| Formula | Symmetry | System | Theory | Result |
|---|---|---|---|---|
| CaTbPt6 | P4/mmm | - | DFT (r2SCAN) | volume 17 A^3/atom |
| CuPt-ordered Ga2AsP | R3m | - | AMSET without the carriers' screening of phonons (r2SCAN's bands fitted to HSE06's, with spin-orbit coupling) | Fröhlich scattering fraction for holes in the impurity-free crystal at 600 K 86 %; AMSET peak σS² along the most favorable axis divided by σS² along the least favorable axis at equal p-type doping and 600 K 1.3; (S²σ)_max for hole doping along the highest-PF axis (AMSET, T = 600 K) 34.5 μW/(cm K²); AMSET electrical conductivity at 600 K for a hole concentration of 10¹⁹ cm⁻³ 108 S/cm; AMSET-calculated mobility at 600 K for a hole concentration of 10¹⁹ cm⁻³ 67 cm²/Vs |
| monoclinic potassium hexachlororuthenate(IV) | C2/m | (0 0 1) facet | DFT (r2SCAN) | surface energy γ 0.1 J/m^2 |
| zircon-type lanthanum vanadate | - | - | Boltzmann equation in r2SCAN | relative coherence contribution to the lattice thermal conductivity at 300 K (BTE, r2SCAN) 3.58 %; anisotropy factor κ_lat(max)/κ_lat(min) at T = 300 K from the BTE with the r2SCAN meta-GGA 1.40; lattice thermal conductivity along the least conductive direction at 300 K (BTE, r2SCAN) 7.13 W/(m K); mean fractional phonon linewidth ⟨Γ/ω⟩ at T = 300 K from r²SCAN 1.8 %; orientation-averaged phonon thermal conductivity at 300 K from r²SCAN Boltzmann transport calculations 8.07 W/(m K) |
| orthorhombic Rh4MnMg3 | Pmmm | (0 0 1) facet | DFT (r2SCAN) | surface energy γ 1.7 J/m^2 |
| TiGeSi | Cmcm | - | r2SCAN, from the optical spectrum | plasma frequency of the Drude term 3.05 eV |
| trigonal Ta8NiC4S8 | P-3m1 | wavelength: 555, thickness: 200 | DFT (r2SCAN) | lowest plasma energy E_p over electric-field directions 0.74 eV; ratio of the second-largest to the largest principal plasma energy 1; reflectance (555 nm) 29 %; quasi-static Q_LSPR (−ε_1/ε_2) at 555 nm 0.00; lightness L* 61.8; a* 0.00 |
| triclinic yttrium pyrogermanate | P-1 | - | DFT (r2SCAN) | shear modulus 51 GPa; Young modulus 133 GPa |